First-principles data

Calculations on TiSn2O6 (P-31m) with PBEsol+DMFT yield a largest lasting moment of a d shell in the paramagnet of 0.016 μB and a largest instantaneous moment of a d shell of 1.132 μB.
With PBEsol+DMFT, we obtain for Sn2Cu2Co (P3m1, #156) (at 16 gigapascals) a largest lasting moment of a d shell in the paramagnet of 0.133 μB, a largest instantaneous moment of a d shell of 1.310 μB and a mass enhancement of the quasiparticles of 1.257.
Calculations on TiSc2N3 (Immm, #71) (same cell size and shape as Sc2ZrN3) with PBEsol+DMFT yield a largest lasting moment of a d shell in the paramagnet of 0.106 μB, a largest instantaneous moment of a d shell of 1.367 μB and a mass enhancement of the quasiparticles of 1.137.
Calculations on PbMn3 (Fm-3m, #225) (same cell size and shape as Mn3Ge) with PBEsol+DMFT yield a largest lasting moment of a d shell in the paramagnet of 2.812 μB and a largest instantaneous moment of a d shell of 3.130 μB.
Calculations on CrTiCN (R3m) (at 7.5 GPa) with PBEsol+DMFT yield a largest lasting moment of a d shell in the paramagnet of 1.781 μB and a largest instantaneous moment of a d shell of 2.470 μB.
With PBEsol+DMFT, we obtain for CoCrTa2 (I4/mmm, #139) a largest lasting moment of a d shell in the paramagnet of 0.705 μB, a largest instantaneous moment of a d shell of 1.775 μB and a mass enhancement of the quasiparticles of 1.805.
Calculations on SnCoAg2 (P63/mmc, #194) (same cell size and shape as Mg2CoSn) with PBEsol+DMFT yield a largest lasting moment of a d shell in the paramagnet of 0.723 μB, a largest instantaneous moment of a d shell of 1.494 μB and a mass enhancement of the quasiparticles of 2.123.
With PBEsol+DMFT, we obtain for A15 IrTi3 (+1.2% biaxial strain parallel to (001)) a largest lasting moment of a d shell in the paramagnet of 0.191 μB, a largest instantaneous moment of a d shell of 1.635 μB and a mass enhancement of the quasiparticles of 1.184.
With PBEsol+DMFT, we obtain for AlCoMn2 (F-43m, #216) (+3% biaxial strain parallel to (110)) a largest lasting moment of a d shell in the paramagnet of 3.330 μB and a largest instantaneous moment of a d shell of 3.544 μB.
With PBEsol+DMFT, we obtain for GaTi2B6 (R-3m, #166) a largest lasting moment of a d shell in the paramagnet of 0.073 μB, a largest instantaneous moment of a d shell of 1.565 μB and a mass enhancement of the quasiparticles of 1.093.
Calculations on NiCdC2O6 (R-3, #148) (-1% biaxial strain parallel to (0001)) with PBEsol+DMFT yield a largest lasting moment of a d shell in the paramagnet of 1.873 μB and a largest instantaneous moment of a d shell of 1.907 μB.
With PBEsol+DMFT, we obtain for Cd2CuAs2O8 (P-1, #2) a largest lasting moment of a d shell in the paramagnet of 0.856 μB and a largest instantaneous moment of a d shell of 0.939 μB.